DFT results

- rubidium palladium zirconium sulfide (Rb2Pd3ZrS6) in Fmmm: r2SCAN meta-GGA enthalpy of formation -1.18 eV per atom
- europium nickel silicide (Eu3Ni6Si2) in Im-3m: r2SCAN meta-GGA principal component of the electric field gradient at the europium site 23.2 ×10²¹ V/m², asymmetry parameter of the electric field gradient at Eu 0.00, absolute value of eQV_zz/h at the europium nucleus 506 MHz, highest zero-field quadrupole resonance frequency of the Eu nuclei 152 MHz, principal component of the electric field gradient at the nickel site -2.66 ×10²¹ V/m², asymmetry parameter of the electric field gradient at Ni 0.13
- manganese iron germanide (MnFeGe) in P-3m1: r2SCAN meta-GGA N(EF) 0.57 per eV per atom
- bismuth scandium ruthenium oxide (BiSc2RuO8) in Cmmm: r2SCAN meta-GGA ruthenium 4d occupation number per atom 5.6, DOS-weighted average of E − E_VBM over occupied Ru 4d states -3.96 eV, oxygen 2p occupation number per atom 4.9, DOS-weighted average of E − E_VBM over occupied O 2p states -3.00 eV